DFT results

HfCoNiSi<sub>2</sub> [P4<sub>2</sub>/mmc, No. 131] by r2SCAN meta-GGA (remark: doubtful: it includes the strain energy of another functional's geometry) => formation energy -0.74 eV/atom
Cu<sub>2</sub>InScO<sub>4</sub> [P2/m, No. 10], on the lattice of Cu2InAlO4 by r2SCAN meta-GGA => computed smallest direct gap 2.077 eV
MoRu<sub>2</sub>IrO<sub>8</sub> [Pmmm, No. 47] by SCAN (remark: doubtful: it includes the strain energy of another functional's geometry) => formation energy -1.40 eV/atom
CsAgO [Cmcm] by DFT (PBEsol) (remark: doubtful) => electron effective mass 1.05 m_e
Bi2MnFeO6 [R3], -1% biaxial strain in the (0001) plane by DFT (PBEsol) => lattice constant a 5.437 Å, lattice constant c 13.59 Å, density 8.945 g/cm³, mean distance to the nearest neighbour 2.016 Å, shortest distance from O to its first shell of neighbours 1.915 Å, longest distance from O to its first shell of neighbours 2.060 Å
Hg<sub>2</sub>SSe [R3m, No. 160] by DFT-LDA => formation energy -0.25 eV/atom
cubic perovskite YAlO3 [Pm-3m] by DFT (PBE) => hole mass (harmonic mean over directions) 0.752 m_e, shear modulus (Hill average) 136.7 GPa, Young's modulus (Hill average) 334.2 GPa, elastic constant C11 368.0 GPa, elastic constant C12 117.4 GPa
NbWO<sub>5</sub> [Amm2, No. 38] by DFT (PBE) (remark: doubtful) => density of states within about 0.4 eV of the Fermi level 0.351 states/eV per atom
Al<sub>2</sub>InN<sub>3</sub> [Immm, No. 71] by DFT (PBEsol) => shear modulus (Hill average) 144.9 GPa, Young's modulus (Hill average) 358.0 GPa, Poisson's ratio (Hill average) 0.235, longitudinal speed of sound in a polycrystal 8.400 km/s, transverse speed of sound in a polycrystal 4.943 km/s
ZrSiN<sub>2</sub>O [Cm, No. 8] by DFT (PBE) => computed smallest direct gap 2.783 eV
EuCaMn4P4 [P2/m] by DFT (PBE) => shortest distance from Ca to its first shell of neighbours 2.901 Å, longest distance from Ca to its first shell of neighbours 2.915 Å
Cu<sub>2</sub>ScAlO<sub>4</sub> [P-3m1, No. 164] by r2SCAN+rVV10 => volume 11.2 Å³/atom